Simulation summary

compound	space group	theory	result
Sr3MgPt3	Cmcm, #63	r2SCAN meta-GGA	plasma frequency 3.19 eV; rms Fermi velocity 4.96 ×10⁵ m/s; resistivity times mean free path 25.5 ×10⁻¹⁶ Ω m²; lowest plasma frequency 2.85 eV; highest plasma frequency 3.39 eV; resistivity times mean free path along best axis 22.0 ×10⁻¹⁶ Ω m²
Hf5NbRu6	Immm, #71	r2SCAN meta-GGA	plasma frequency 4.03 eV; rms Fermi velocity 5.29 ×10⁵ m/s; resistivity times mean free path 18.3 ×10⁻¹⁶ Ω m²; lowest plasma frequency 3.83 eV; highest plasma frequency 4.34 eV; resistivity times mean free path along best axis 16.3 ×10⁻¹⁶ Ω m²
Y3Ni2Zn	P4/mmm, #123	r2SCAN meta-GGA	plasma frequency 4.44 eV; rms Fermi velocity 4.68 ×10⁵ m/s; resistivity times mean free path 12.4 ×10⁻¹⁶ Ω m²; lowest plasma frequency 3.04 eV; highest plasma frequency 4.99 eV; resistivity times mean free path along best axis 10.0 ×10⁻¹⁶ Ω m²
SrPd2GaAl	P4/nmm	r2SCAN meta-GGA	plasma frequency 5.02 eV; rms Fermi velocity 6.55 ×10⁵ m/s; resistivity times mean free path 13.5 ×10⁻¹⁶ Ω m²; lowest plasma frequency 3.12 eV; highest plasma frequency 5.74 eV; resistivity times mean free path along best axis 10.2 ×10⁻¹⁶ Ω m²
Hf3VIr12	P4/mmm, #123	r2SCAN meta-GGA	plasma frequency 5.04 eV; rms Fermi velocity 4.99 ×10⁵ m/s; resistivity times mean free path 10.4 ×10⁻¹⁶ Ω m²; lowest plasma frequency 4.39 eV; highest plasma frequency 5.34 eV; resistivity times mean free path along best axis 9.34 ×10⁻¹⁶ Ω m²
Sc2TiRh3	P4/mmm, #123	r2SCAN meta-GGA	plasma frequency 4.40 eV; rms Fermi velocity 4.15 ×10⁵ m/s; resistivity times mean free path 11.4 ×10⁻¹⁶ Ω m²; lowest plasma frequency 3.72 eV; highest plasma frequency 5.52 eV; resistivity times mean free path along best axis 7.94 ×10⁻¹⁶ Ω m²
V5FeIr4	P4/mmm	r2SCAN meta-GGA	plasma frequency 5.13 eV; rms Fermi velocity 3.94 ×10⁵ m/s; resistivity times mean free path 8.00 ×10⁻¹⁶ Ω m²; lowest plasma frequency 3.04 eV; highest plasma frequency 5.90 eV; resistivity times mean free path along best axis 5.93 ×10⁻¹⁶ Ω m²
Ca2AuGa3	Cm, #8	r2SCAN meta-GGA	plasma frequency 4.01 eV; rms Fermi velocity 5.65 ×10⁵ m/s; resistivity times mean free path 19.5 ×10⁻¹⁶ Ω m²; lowest plasma frequency 3.46 eV; highest plasma frequency 4.65 eV; resistivity times mean free path along best axis 15.3 ×10⁻¹⁶ Ω m²
ScRu3B4	Cmcm, #63	r2SCAN meta-GGA	plasma frequency 2.29 eV; rms Fermi velocity 2.53 ×10⁵ m/s; resistivity times mean free path 25.8 ×10⁻¹⁶ Ω m²; lowest plasma frequency 1.15 eV; highest plasma frequency 2.95 eV; resistivity times mean free path along best axis 16.6 ×10⁻¹⁶ Ω m²
MgNiIrAl	F-43m, #216	r2SCAN meta-GGA	plasma frequency 4.66 eV; rms Fermi velocity 5.21 ×10⁵ m/s; resistivity times mean free path 15.1 ×10⁻¹⁶ Ω m²
SrAg2Al2	I4/mmm	r2SCAN meta-GGA	plasma frequency 5.62 eV; rms Fermi velocity 7.55 ×10⁵ m/s; resistivity times mean free path 12.6 ×10⁻¹⁶ Ω m²; lowest plasma frequency 5.34 eV; highest plasma frequency 6.16 eV; resistivity times mean free path along best axis 11.5 ×10⁻¹⁶ Ω m²
Sr2AgGa5	Cmcm	r2SCAN meta-GGA	plasma frequency 3.36 eV; rms Fermi velocity 5.26 ×10⁵ m/s; resistivity times mean free path 24.7 ×10⁻¹⁶ Ω m²; lowest plasma frequency 2.26 eV; highest plasma frequency 4.01 eV; resistivity times mean free path along best axis 16.9 ×10⁻¹⁶ Ω m²
YB2C2	I4/mcm	r2SCAN meta-GGA	plasma frequency 5.50 eV; rms Fermi velocity 8.35 ×10⁵ m/s; resistivity times mean free path 14.5 ×10⁻¹⁶ Ω m²; lowest plasma frequency 5.38 eV; highest plasma frequency 5.55 eV; resistivity times mean free path along best axis 14.3 ×10⁻¹⁶ Ω m²
Ru5GeSi4	P4/mmm	r2SCAN meta-GGA	plasma frequency 5.53 eV; rms Fermi velocity 10.5 ×10⁵ m/s; resistivity times mean free path 17.6 ×10⁻¹⁶ Ω m²; lowest plasma frequency 5.05 eV; highest plasma frequency 5.75 eV; resistivity times mean free path along best axis 16.5 ×10⁻¹⁶ Ω m²
Cu3TiTe2Se2	Cmm2	r2SCAN meta-GGA	plasma frequency 2.09 eV; rms Fermi velocity 2.38 ×10⁵ m/s; resistivity times mean free path 29.2 ×10⁻¹⁶ Ω m²; lowest plasma frequency 1.28 eV; highest plasma frequency 3.04 eV; resistivity times mean free path along best axis 14.9 ×10⁻¹⁶ Ω m²
NiCu4Al5	C2/m, #12	r2SCAN meta-GGA	plasma frequency 6.55 eV; rms Fermi velocity 9.73 ×10⁵ m/s; resistivity times mean free path 11.5 ×10⁻¹⁶ Ω m²; lowest plasma frequency 5.58 eV; highest plasma frequency 7.42 eV; resistivity times mean free path along best axis 9.41 ×10⁻¹⁶ Ω m²
ScV6Sn6	P6/mmm, #191	r2SCAN meta-GGA	plasma frequency 2.03 eV; rms Fermi velocity 3.26 ×10⁵ m/s; resistivity times mean free path 41.5 ×10⁻¹⁶ Ω m²; lowest plasma frequency 1.98 eV; highest plasma frequency 2.11 eV; resistivity times mean free path along best axis 35.0 ×10⁻¹⁶ Ω m²
Dy2FeC4	Ibam	r2SCAN meta-GGA	plasma frequency 0.56 eV; rms Fermi velocity 2.10 ×10⁵ m/s; resistivity times mean free path 359 ×10⁻¹⁶ Ω m²; lowest plasma frequency 0.42 eV; highest plasma frequency 0.73 eV; resistivity times mean free path along best axis 221 ×10⁻¹⁶ Ω m²
SrCaMg2Sn2	P-3m1, #164	r2SCAN meta-GGA	plasma frequency 2.07 eV; rms Fermi velocity 6.08 ×10⁵ m/s; resistivity times mean free path 72.2 ×10⁻¹⁶ Ω m²; lowest plasma frequency 2.06 eV; highest plasma frequency 2.07 eV; resistivity times mean free path along best axis 71.1 ×10⁻¹⁶ Ω m²
ThV2Al20	Fd-3m, #227	r2SCAN meta-GGA	plasma frequency 2.93 eV; rms Fermi velocity 3.85 ×10⁵ m/s; resistivity times mean free path 24.9 ×10⁻¹⁶ Ω m²
HfNb3Mo2	P4/mmm, #123	r2SCAN meta-GGA	plasma frequency 5.64 eV; rms Fermi velocity 4.48 ×10⁵ m/s; resistivity times mean free path 7.72 ×10⁻¹⁶ Ω m²; lowest plasma frequency 4.13 eV; highest plasma frequency 6.26 eV; resistivity times mean free path along best axis 6.24 ×10⁻¹⁶ Ω m²
Ti2Al4C5	R-3m, #166	r2SCAN meta-GGA	plasma frequency 2.58 eV; rms Fermi velocity 3.90 ×10⁵ m/s; resistivity times mean free path 31.9 ×10⁻¹⁶ Ω m²; lowest plasma frequency 0.78 eV; highest plasma frequency 3.11 eV; resistivity times mean free path along best axis 22.1 ×10⁻¹⁶ Ω m²
Fe3Co	P4/nmm, #129	r2SCAN meta-GGA	plasma frequency 6.04 eV; rms Fermi velocity 6.53 ×10⁵ m/s; resistivity times mean free path 10.9 ×10⁻¹⁶ Ω m²; lowest plasma frequency 6.03 eV; highest plasma frequency 6.06 eV; resistivity times mean free path along best axis 9.97 ×10⁻¹⁶ Ω m²
YMn3Si2	C2/m	r2SCAN meta-GGA	plasma frequency 1.57 eV; rms Fermi velocity 1.45 ×10⁵ m/s; resistivity times mean free path 31.8 ×10⁻¹⁶ Ω m²; lowest plasma frequency 1.44 eV; highest plasma frequency 1.74 eV; resistivity times mean free path along best axis 27.0 ×10⁻¹⁶ Ω m²
CaYIn	P63/mmc, #194	r2SCAN meta-GGA	plasma frequency 1.70 eV; rms Fermi velocity 4.74 ×10⁵ m/s; resistivity times mean free path 84.5 ×10⁻¹⁶ Ω m²; lowest plasma frequency 1.52 eV; highest plasma frequency 2.00 eV; resistivity times mean free path along best axis 67.3 ×10⁻¹⁶ Ω m²
Y2BiSe	R-3m, #166	r2SCAN+rVV10	plasma frequency 3.93 eV; rms Fermi velocity 6.19 ×10⁵ m/s; resistivity times mean free path 20.5 ×10⁻¹⁶ Ω m²; lowest plasma frequency 3.65 eV; highest plasma frequency 4.06 eV; resistivity times mean free path along best axis 19.4 ×10⁻¹⁶ Ω m²
Ag2InGa2	P63/mmc, #194	r2SCAN meta-GGA	plasma frequency 6.89 eV; rms Fermi velocity 11.1 ×10⁵ m/s; resistivity times mean free path 11.9 ×10⁻¹⁶ Ω m²; lowest plasma frequency 5.21 eV; highest plasma frequency 7.59 eV; resistivity times mean free path along best axis 9.82 ×10⁻¹⁶ Ω m²
Nb3TeS	P21/m	r2SCAN meta-GGA	plasma frequency 2.46 eV; rms Fermi velocity 2.71 ×10⁵ m/s; resistivity times mean free path 27.5 ×10⁻¹⁶ Ω m²; lowest plasma frequency 1.72 eV; highest plasma frequency 3.02 eV; resistivity times mean free path along best axis 22.3 ×10⁻¹⁶ Ω m²
La3B2N3	P2/m, #10	r2SCAN meta-GGA	plasma frequency 3.47 eV; rms Fermi velocity 5.95 ×10⁵ m/s; resistivity times mean free path 26.1 ×10⁻¹⁶ Ω m²; lowest plasma frequency 2.53 eV; highest plasma frequency 4.24 eV; resistivity times mean free path along best axis 19.1 ×10⁻¹⁶ Ω m²
CaPt2In7	I4/mmm, #139	r2SCAN meta-GGA	plasma frequency 5.88 eV; rms Fermi velocity 8.37 ×10⁵ m/s; resistivity times mean free path 12.7 ×10⁻¹⁶ Ω m²; lowest plasma frequency 4.90 eV; highest plasma frequency 6.31 eV; resistivity times mean free path along best axis 11.2 ×10⁻¹⁶ Ω m²
Ca2Pd3Au9	C222, #21	r2SCAN meta-GGA	plasma frequency 3.96 eV; rms Fermi velocity 7.43 ×10⁵ m/s; resistivity times mean free path 24.2 ×10⁻¹⁶ Ω m²; lowest plasma frequency 3.26 eV; highest plasma frequency 4.34 eV; resistivity times mean free path along best axis 20.0 ×10⁻¹⁶ Ω m²
BaAgZn2	Pmmn	r2SCAN meta-GGA	plasma frequency 4.50 eV; rms Fermi velocity 6.18 ×10⁵ m/s; resistivity times mean free path 16.8 ×10⁻¹⁶ Ω m²; lowest plasma frequency 2.34 eV; highest plasma frequency 5.44 eV; resistivity times mean free path along best axis 12.2 ×10⁻¹⁶ Ω m²